Computed values

An H atom (neighbours In at 1.97 Å (which has 5 O), In at 2.25 Å (5 O); nearest O at 2.64 and 2.79 Å) at an O vacancy holding one H (charge +1; as H on metal; the missing O was bonded to 3 In and 1 Ga; nearest metals In at 2.1 Å, In at 2.2 Å, Ga at 2.3 Å, In at 2.3 Å and Ga at 3.3 Å) in a-InGaZnO4 was studied in HSE06 on r2SCAN geometries (remark: such values missed their lab check, which had only other elements; a learned potential made the glass), where its quadrupolar coupling C_Q(²H) equals 0.027 MHz and its asymmetry parameter η of the electric field gradient tensor equals 0.48.